Within rev-vdW-DF2, the point defect Va_Se^{0} (site 2 of 5) in ordered HfS0.75Se1.25 (Pm) (24-site supercell) (remark: doubtful: the moment doesn't fit the electron count, so bands are partly filled on this k-mesh) is found to have a net spin moment of the cell of 1.611 μB and a largest spin moment on one atom of 0.230 μB. The (100) surface plane of Pt5Ta (Cmmm) (9.8 Å thick) was studied in r²SCAN, where its density of states within about 0.2 eV of the Fermi level equals 0.745 states/eV per atom. ordered GeSe0.5Te0.5 (Pmc2_1) was studied in r2SCAN+rVV10, where its lattice constant a equals 3.977 Å, its lattice constant b equals 4.604 Å, its lattice constant c equals 11.37 Å, its density equals 5.612 g/cm³, its mean distance to the nearest neighbour equals 2.601 Å and its mean spacing of the layers equals 5.686 Å. The point defect Va_Ru^{0} in In3RuBa (Pm-3m) (40-site supercell) was studied in HSE, where its density of states within about 0.4 eV of the Fermi level equals 0.405 states/eV per atom. Within GGA-PBEsol, the (10-10) surface of In3Se (R-3m) (6.8 Å film) is found to have a work function of 4.01 eV. The (110) surface plane of Ga2Co3V (P4/mmm) (7.6 Å thick) was studied in rev-vdW-DF2, where its density of states within about 0.2 eV of the Fermi level equals 1.013 states/eV per atom. The (11-20) surface plane of ordered Rb2S0.5Se0.5 (R-3m) (8.3 Å thick) was studied in TASK, where its ionization potential equals 3.16 eV. Within GGA-PBEsol, the point defect Ag_Mg (5-fold site) in Mg5Si3 (I4/mcm) (1 of 40 replaced) is found to have a density of states within about 0.4 eV of the Fermi level of 0.351 states/eV per atom. Ga3Pt3Mg (R-3) was studied in HSE, where its density of states within about 0.4 eV of the Fermi level equals 0.216 states/eV per atom. The (100) surface of CoTi2Si2 (P4/mbm) (11.8 Å film) was studied in HSE, where its calculated band gap equals 0.00 eV. Within HSE12, the (110) surface plane of ZnBaO2 (Pna2_1) (9.6 Å thick) is found to have an ionization potential of 3.74 eV. Within GGA-PBEsol, the point defect N_i^{0} in Al3GaIn3N7 (Cm) (42-site supercell) is found to have a net spin moment of the cell of 1 μB and a largest spin moment on one atom of 0.228 μB. Within HSE, the point defect Ag_Pd^{0} in Ag3Pd4Te (I4/mmm) (32-site supercell) is found to have a density of states within about 0.4 eV of the Fermi level of 0.334 states/eV per atom. Within r²SCAN, the (101) surface of Nb5Cr4Al (P4/mmm) (12.2 Å film) is found to have a magnetic moment of 0.44 μB/atom. Within GGA-PBEsol, the (11-20) surface plane of CuRhIrBa (R3m) (8.7 Å thick) is found to have a mean distance to the nearest neighbour of 2.590 Å, a distance between the film's outermost nuclei of 6.572 Å and a shortest distance between two atoms of 2.413 Å. Within r²SCAN, the (010) surface of MoSi3C4 (Cm) (7.7 Å film) is found to have a mean distance to the nearest neighbour of 1.861 Å, a distance between the film's outermost nuclei of 6.206 Å and a shortest distance between two atoms of 1.783 Å.